Calculated properties

Task: estimate the DFT-LDA result for a two-dimensional (2D) nanosheet of trigonal VSeTe (P-3m1) (4 layers thick).
Answer: largest spin moment on one atom 0.749 μB

Q: What does PET-OMAD-S (machine-learned potential) give for Au2AgSn (Cmcm)?
A: The volume is 18.5 Å³/atom.

Q: What does HSE06@PBE give for a (110)-oriented surface of tetragonal ordered Mg₀.₅Zn₀.₅O (P4/mmm) (12.6 Å thick layer)?
A: The electron affinity is 2.57 eV.

Task: estimate the DFT (PBE) result for the (111) surface of AuGa2 (Fm-3m) (14.3 Å film).
Answer: mean distance to the nearest neighbour 2.678 Å, distance between the film's outermost nuclei 12.41 Å and shortest distance between two atoms 2.658 Å